At the PET-OMat-S (machine-learned potential) level, In3GaSb4 (space group No. 121) shows a mean atomic volume of 35 Å^3/atom.

According to HSE, B2 TiAl (space group Pm-3m) (remark: doubtful: the cell is unstable against strain in DFT) has an incompressibility of 123 GPa. As measured, TiAl (γ, P4/mmm) has a bulk modulus of 110 GPa (298 K).